Simulation summary

When Pb solute atom at an Ta lattice site, coherent TB on (112), in cubic Ta (Im3̄m, cubic) (after shear displacement parallel to the boundary plane, starting from the ideal structure) is calculated with RPBE on r2SCAN geometries (remark: not checked against measurements; the reference site may not be converged), the ΔE_seg (site adjacent to the fault plane, nearest position, negative = segregation favored) is -0.036 eV.
When the reaction Cl* + SiH3Cl → H* + SiH2Cl2 on dimerized Si(100)-(2×1) surface saturated with one Cl atom per dimer atom (1.18 nm² periodic slab model) is calculated with r2SCAN+rVV10, the dTS(Si–Cl) of the bond formed in the reaction is 2.44 angstrom, the dTS(H–Si) of the bond formed in the reaction is 1.63 angstrom, the dTS(Cl–Si) of the bond cleaved in the reaction is 2.73 angstrom, the dTS(Si–H) of the bond cleaved in the reaction is 1.66 angstrom, the lower bound on the magnitude of the imaginary vibrational frequency at the transition state is 93 cm-1 and the ZPE correction to the transition-state energy, relative to the separated reactants is 0.01 eV.
When monoclinic (P21/c) Hf0.5Zr0.5O2 with La on 6.25% of the cation sites, Al on 6.25% of the cation sites and compensating vacancies on 3.12% of the O sites (stress-free, one quasi-random Hf14Zr14La2Al2O62 cell) is calculated with r2SCAN+rVV10, the Q_Bader(La), mean is 2.15 e, the Q_Bader(Hf), mean is 2.71 e, the Q_Bader(Zr), mean is 2.68 e, the Q_Bader(Al), mean is 2.59 e and the Q_Bader(O), mean is -1.37 e.
When an O atom (bonded to 1 In and 2 Ga; 2.74 Å from the defect) at an O vacancy holding one H (charge -1; as H on metal; the missing O was bonded to 2 In and 2 Ga; nearest metals In at 1.5 Å, Zn at 1.7 Å, In at 2.3 Å, Ga at 2.8 Å and Ga at 3.7 Å) in amorphous phase of In-Ga-Zn-O with 4:2:3 cation stoichiometry is calculated with r2SCAN meta-GGA (remark: not checked against measurements; a learned potential made the glass; metals trap two of the electrons, and in HSE06 such forms are almost never as stable as charge +1; without the cell's charged background, about 0.2 eV higher per unit of positive charge; with the core hole its sign may differ), the O 1s XPS binding energy shift (initial-state approximation) referenced to the mean of all O sites in the defect-free film is 0.45 eV and the initial-state chemical shift of the O 1s XPS binding energy from the same atom's defect-free value is -0.04 eV.
We ran r2SCAN meta-GGA on an O atom (bonded to 4 In; 3.88 Å from the defect) at interstitial H (charge -1; as a hydroxyl; nearest metals Zn at 2.5 Å, Ga at 2.5 Å, Zn at 2.5 Å, In at 2.6 Å and In at 2.8 Å) in amorphous In-Ga-Zn oxide (In:Ga:Zn = 3:1:1) (remark: such values missed their lab check; a learned potential made the glass; it may ionize in a larger cell; metals trap two of the electrons, and in HSE06 such forms are almost never as stable as charge +1; includes a lasting rearrangement of the glass) and found that its oxygen-17 quadrupolar coupling C_Q is 3.24 MHz and its EFG asymmetry parameter η is 0.47.
We ran r2SCAN+rVV10 on the reaction N(g) → N(surface) on initially bare Al(110), after adsorbing 13.3 N per nm² (0.90 nm² cell) (remark: this method missed its lab check; a rebuilt layer, which a real surface needn't reach) and found that its average reaction energy from zero to this coverage is -7.14 eV.
When B-doped wurtzite AlN with B on 4.17% of cation sites ((0001) growth plane, -1% biaxial strain, one quasi-random Al₄₆B₂N₄₈ simulation cell, free of domain walls) is calculated with r2SCAN+rVV10 (remark: not checked against measurements), the piezoelectric stress coefficient e33 is 1.28 C/m², the piezoelectric stress coefficient e31 is -0.63 C/m², the piezoelectric stress coefficient e15 is -0.35 C/m² and the effective e31 of a clamped film is -0.97 C/m².
When the aqueous equilibrium [Ni(NH3)2(H2O)4]²⁺ ⇌ [Ni(NH3)2(OH)(H2O)3]⁺ + H⁺ is calculated with PBE0-D3(BJ)/SMD//B3LYP-D4 with 12 explicit outer waters (remark: the same calculation in ωB97M-V/SMD missed its lab check; the method's mean absolute error on like measurements is 2.2 log units), the acid dissociation constant (pKa) at 25 °C is 5.9.
We ran HSE06 hybrid DFT on the hydrogen–hydrogen complex (Hᵢ–Hᵢ) in sinoite (Si₂N₂O) (charge +1, spin 1/2, about C1 symmetry, nucleus: O with 2 Si at 1.62 to 1.63 Å, 2.22 Å from the atom with the most spin) (remark: this charge is never the stable one) and found that its ¹⁷O HFC principal value Aii (lowest in magnitude) is -21.2 MHz, its intermediate-magnitude principal value of the ¹⁷O hyperfine tensor is -21.3 MHz, its ¹⁷O principal hyperfine coupling constant (largest in magnitude) is -43.1 MHz and its core-polarisation term of the isotropic ¹⁷O HFCC is 5.34 MHz.
When (CH₃)₃CNH(ads) on hex. MoSi₂(101̄1) (Si-term.) is calculated with r2SCAN+rVV10//rev-vdW-DF2 (remark: the same calculation in rev-vdW-DF2 missed its lab check), the formation energy relative to CH₄(g), NH₃(g) and H₂(g) is 1.46 eV.
When the reaction O-H* + O-TiCl3* → (O)2TiCl2* + HCl (later ligand exchange; following O-H* + TiCl4 → O-TiCl3* + HCl; the grafted Ti is bonded to one O and two OH of the surface) on hydroxylated α-Al2O3(0001), with 15.3 bridging OH per nm² (1.37 nm² cell) is calculated with transition-state theory on r2SCAN+rVV10 (remark: this method missed its lab check on barriers; the products lie above the transition state), the log10 of k in 1/s for the activated step at a temperature of 100 °C is -0.2, the log10 of k in 1/s for the activated step at a temperature of 200 °C is 2.6, the log10 of k in 1/s for the activated step at a temperature of 300 °C is 4.4 and the log10 of k in 1/s for the activated step at a temperature of 400 °C is 5.7.
When LaGa6 (P4/nbm) (r2SCAN structure) is calculated with r2SCAN + SOC + Boltzmann transport with a constant mean free path (remark: the same calculation in r2SCAN missed its lab check; so anisotropic that a polycrystal's value can lie far from the mean), the ordinary low-field Hall coefficient RH for B ∥ a at 295 K (negative for electrons) is -10.8 ×10⁻¹⁰ m³/C, the ordinary Hall coefficient R0 in the low-field limit (T = 295 K, H ∥ c, negative for electrons) is -5.12 ×10⁻¹⁰ m³/C and the ordinary RH at 295 K (low-field limit, directional average, negative if electron-like) is -8.93 ×10⁻¹⁰ m³/C.